DFT results

Compound; System; Functional; Remark; log10 of the uptake selectivity for Ru(0001) over Al2O3 (ratio of rates) at 250 °C
clean Ru(0001) surface versus an a-Al2O3 surface with 7.2 OH groups per nm²; "initial uptake of isopropoxodimethylaluminium after the inhibitor acetic acid (100 Pa; a layer with a one-molecule gap in each cell wherever it stays), under 10 Pa of precursor"; transition-state theory on r2SCAN+rVV10 (no better than guessing on published processes); "this method missed its lab check on sticking probabilities; first steps on ideal surfaces, not a film's selectivity; one patch of a glass that a learned potential made; the slab has a lower form; this approach missed its lab check on selectivity; uptake on Al2O3 may be too low; uptake on Ru(0001) may be too low"; 6.7